Within r2SCAN meta-GGA, Au replacing Ni in MnFePtNi [Imm2] (1 out of 8) is found to have a density of states within about 0.4 eV of the Fermi level of 0.874 states/eV per atom, a spin polarisation near the Fermi level of -6.30 %, a net spin moment of the cell of 1.825 μB and a largest spin moment on one atom of 3.747 μB. Within HSE06 hybrid DFT, a neutral Co vacancy in MgVRuCo [F4̄3m] (32-atom host supercell) (remark: doubtful: the average over energy may be far from the value at the Fermi level itself, and can even change the other way) is found to have a density of states within about 0.4 eV of the Fermi level of 0.255 states/eV per atom.